First-principles data

Formula  Symmetry  System  measured  Theory  Remark  Calculated smallest direct gap [eV]
c-Si  -  -  smallest direct gap = 3.4 eV (298 K, at Γ)  GW (G₀W₀@PBE)  -  3.203
Mg2 O5 Zn3  R3m  (0001) biaxial strain, ε∥ = -2.4%, ε⊥ = 0  Zn0.6Mg0.4O (alloy, wurtzite, P63mc): optical gap = 4.35 eV (film, 298 K, direct-gap plot, excitonic edge, barrier layer, optical transmittance)  BLYP+D3  -  1.575
zinc-blende GaN  -  under 8 GPa  GaN (cubic, F-43m) at ambient pressure: band gap = 3.23 eV (300 K)  HSE06@PBE  -  3.338
Bi2 Ge1 Se1 Te3  -  2D form  -  GGA-PBE  doubtful: the gap is so narrow that the bands may be crossed or inverted  0.440
KAuSeO6  P312  -  -  HSE06@PBE  -  2.947
O6 Si2 Ti1  C222  -  -  RPBE  -  4.338
S4 Si1 Sn1  Fmm2  -  -  GGA-PBE  -  1.768
Ge1 S1  -  2D form, biaxially strained in plane by +1%  -  HSE06@PBE  -  2.078
O3 Pb1 Zr1  P4mm  -  -  rVV10  doubtful  2.538
Al1 Ga1 N2  P3m1  -  -  revPBE+D3  -  2.716
rutile SnO2  P42/mnm  -  band gap = 3.5 eV (n-type electrode)  PBE0@PBE  -  3.547
N2 Sc1 Y1  P3m1  -  -  HSE06 hybrid DFT  -  1.699
KBaZrNbO6  F-43m  -  -  HSE06 hybrid DFT  -  3.684
Al1 In1 Sb2  R3m  under 2 GPa  -  GGA-PBEsol  -  0.383
As1 Ga1 In1 P1  R3m  -  -  r2SCAN meta-GGA  -  0.442
Al2 As1 P1  R3m  under biaxial strain of -3.6% in the (11-20) plane  -  PBE0@PBE  -  3.227